Computed values

| Crystal | Symmetry | Case | Functional | Remark | Result | observed |
|---|---|---|---|---|---|---|
| germanium arsenide (GeAs) | C2/m | - | PBEsol+D3(BJ) | - | N(E) within ~0.4 eV of E_F 0.075 states/eV per atom | - |
| Sn2HfGeAs4 | Cm | - | r2SCAN+D3(BJ) | - | mean atomic volume 28.5 Å3/atom | - |
| tetragonal potassium azide | - | - | DFT-r2SCAN | - | lowest zone-center optical phonon frequency (negative if imaginary) 103.1 cm⁻¹; average high-frequency dielectric constant 2.480; long-wavelength refractive index n_∞ averaged over polarisation directions 1.575; refractive index difference n_e − n_o -0.222 | electronic permittivity 2.3, size of the birefringence 0.14 (at 589 nm, approximate value) |
| V2WB6 | R-3m | - | HISS | - | mean atomic volume 7.9 Å3/atom | - |
| Co5Al4Ge | P4/mmm | -0.5% axial strain in the [001] direction | DFT-r2SCAN | - | magnetic moment 0.16 μB per atom | - |
| LaRu2GeP | I4mm | ε_biax = +2% in the (001) plane, all other strains zero | r2SCAN+D3(BJ)-ATM | - | N(E) within ~0.2 eV of E_F 0.407 states/eV per atom; elastic strain energy 16.80 meV/atom; mean biaxial stress (tension positive) 7.280 GPa | - |
| MoHfTaC3 | Imm2 | - | DFT-PBEsol | - | lowest zone-center optical phonon frequency (negative if imaginary) 111.8 cm⁻¹ | - |
| Pt2GeSi | Cm | on the lattice of Sn2GeSi | DFT-PBEsol | doubtful | mean magnitude of the group velocity on the Fermi surface 6.831 10⁵ m/s | - |
| CuCdAs | P63mc | - | HSEsol | - | N(E) within ~0.2 eV of E_F 0.031 states/eV per atom; Voigt–Reuss–Hill shear modulus 24.11 GPa; aggregate Young's modulus Y (VRH) 65.00 GPa; elastic stiffness coefficient c11 134.1 GPa; elastic stiffness coefficient c12 59.45 GPa; elastic stiffness coefficient c13 39.41 GPa | - |
| InAl3P3As | Pmm2 | under biaxial strain of +1.5% in the (001) plane | DFT-PBEsol | - | elastic strain energy 3.348 meV/atom; mean biaxial stress (tension positive) 1.588 GPa | - |
| AsSeCl | C2/m | - | optB88-vdW | - | formation energy from the elements -0.47 eV per atom | - |
| ReCrB2 | Amm2 | - | DFT-r2SCAN | - | cell length a 2.975 Å; b lattice parameter 2.994 Å; cell parameter along the c axis 8.187 Å; mass per unit volume 11.84 g/cm^3; average nearest-neighbour interatomic distance 2.011 Å | - |